First-principles data

We ran r²SCAN on Sc3Mg3IrGe2 (space group P-62m) and found that its ρλ along the worst axis is 26.1 ×10⁻¹⁶ Ω m². When Sr8Al (space group I4/mmm) is calculated with r²SCAN, the ρλ along the worst axis is 35.6 ×10⁻¹⁶ Ω m². We ran r²SCAN on La2Pt4Ga5 (space group Fmmm) and found that its ρλ along the worst axis is 43.8 ×10⁻¹⁶ Ω m². When Ni2ScSnO6 (space group R3) is calculated with r2SCAN+U, the ρλ along the worst axis is 51.9 ×10⁻¹⁶ Ω m² and the transport spin polarisation is 100 %.